a mean-field microkinetic model on r²SCAN+rVV10//rev-vdW-DF2 (worse than guessing on published processes) gives thermal atomic layer deposition of RhAl by sequential pulses of RhH(PF₃)₄ and AlH₃(N(CH₃)₃) on the Al/Rh-terminated RhAl(110) surface (doses: 10 Pa for 2 s then 100 Pa for 10 s, with 5 s purges) (remark: this model missed its lab check; growth from the precursor alone may be false; saturation is unsure, as dense layers rebuild the surface; unlimited, CVD-like growth from an endless supply of gas, off the film's composition, with solid C favoured; the co-reactant alone keeps depositing its own metal) a net number of Al atoms deposited per unit area per cycle at 200 °C of 22 atoms/nm², a net number of Rh atoms deposited per unit area per cycle at 200 °C of 0.16 atoms/nm², a net number of Al atoms deposited per unit area per cycle at 300 °C of 100 atoms/nm², a net number of Rh atoms deposited per unit area per cycle at 300 °C of 0.23 atoms/nm², a net number of Al atoms deposited per unit area per cycle at 400 °C of 380000 atoms/nm² and a net number of Rh atoms deposited per unit area per cycle at 400 °C of 0.33 atoms/nm². optB88-vdW//r²SCAN+rVV10 predicts that the reaction HfCl4 → HfCl3* + Cl* at a full inhibitor layer of bis(dimethylamino)dimethylsilane (bound by SiMe2(NMe2)2 → SiC6H17N2* + ½ H2; 1.2 per nm²) on bare Pt(111) (1.67 nm² cell) (remark: not checked against measurements) has an ETS relative to the separated reactants of -2.12 eV, an Ea from the adsorbed state of 0.37 eV, a transition-state destabilization by the inhibitor (positive if raised), inhibited minus uninhibited surface at their respective best sites of -0.89 eV and a final-state energy with products adsorbed, relative to reactants at infinite separation of -2.20 eV. transition-state theory with Eckart tunneling on PBE0-D3(BJ)//ωB97X-D3(BJ) gives the gas-phase ligand-exchange reaction B(CH₃)₃ + Si₂H₆ → BH(CH₃)₂ + CH₃SiH₂SiH₃ (remark: not checked against measurements) a log10 k_HPL at 100 °C (k in cm³/molecule/s) of -28.8, a log10 k_HPL at 200 °C (k in cm³/molecule/s) of -25.9, a log10 k_HPL at 300 °C (k in cm³/molecule/s) of -23.9 and a log10 k_HPL at 400 °C (k in cm³/molecule/s) of -22.5. scalar-relativistic r²SCAN gives an isolated neutral P–Fe atom pair (lowest-energy electronic solution found) an energy of the next electron configuration found above the lowest at 1.2 Å separation of 0.02 eV, an energy of the next electron configuration found above the lowest at 1.3 Å separation of 0.12 eV, an energy of the next electron configuration found above the lowest at 1.4 Å separation of 0.27 eV, an energy of the next electron configuration found above the lowest at 1.5 Å separation of 0.23 eV, an energy of the next electron configuration found above the lowest at 1.6 Å separation of 0.09 eV and an energy of the next electron configuration found above the lowest at 1.8 Å separation of 0.10 eV.